elemental tantalum (Ta) (Im-3m), randomly distributed Mg_Ta substitutional defects, 6.0 defects per 100 lattice sites by DFT-PBEsol → closest Mg···Mg contact 2.82 Å, d_min(Mg–Ta) 2.85 Å, closest Ta···Ta contact 2.72 Å